Computed values

r2SCAN, of the electrons alone, at long wavelengths predicts that tetragonal HgS₄SnTl₂ (space group I4̄2m, no. 121) has a Δn of 0.241 and a refractive index of 2.758.